Calculated properties

- 4H-SiC in P6_3mc, Ca_Si, 4H polytype, charge +1, spin 3/2, on the quasi-cubic site of Si, about Cs symmetry, nucleus: Ca with 5 C at 2.24 to 2.98 Å, part of the defect, 2.25 Å from the atom with the most spin: DD-PBE0 on HSE06 geometries (remark: a state with opposed spins is lower; the ground state is unsure) quadrupole coupling eQVzz/h of ⁴³Ca -0.67 MHz, net spin on the atom (in its Voronoi cell) 0.219 electrons